DFT results

According to DFT (r2SCAN), orthorhombic V2Cr2C3 (Cmcm) has a density ρ of 6.12 g/cc, an energy relative to the most stable decomposition products of 94 meV atom⁻¹, a cohesive energy (E_coh) of 5.85 eV/atom and a total density of states (TDOS) at E_F of 0.51 per eV per atom.
Experiment gives W5Si3 (I4/mcm) a density of 14.4 g/cm³ (298 K). According to DFT (r2SCAN), tetragonal W5Si3 has a density ρ of 14.58 g/cc, an energy relative to the most stable decomposition products of 20 meV atom⁻¹, a cohesive energy (E_coh) of 6.89 eV/atom and a total density of states (TDOS) at E_F of 0.46 per eV per atom.